Calculated properties

formula; symmetry; theory; result
BaCaVO(PO4)2; P2_1/c; r²SCAN+U; "energy above the hull (EAH) 0.0 meV atom⁻¹; crystallographic density Dx 3.95 g/cm3"
intermetallic Ti2Ir; I4/mmm; r²SCAN; "average net Bader charge per Ti atom 0.98 e; average net Bader charge per Ir atom -1.81 e"